DFT results

crystal, system, method, remark, "reaction energy with the products still adsorbed, referenced to the separated reactants [eV]", reaction energy from the separated reactants to the separated products [eV], energy required to desorb the gaseous product [eV]
hydrogen-terminated 4H-SiC(0001) surface with one H bonded to each topmost Si, "reaction Si-H* + Hf(OtBu)4 → Si-OtBu* + HfH(OtBu)3 (Hf(OtBu)4 = tetrakis(tert-butoxo)hafnium), 1.56 nm² supercell", r2SCAN+rVV10, not checked against measurements; on the hexagonally stacked one of this polytype's two terraces, 0.06, 0.70, 0.64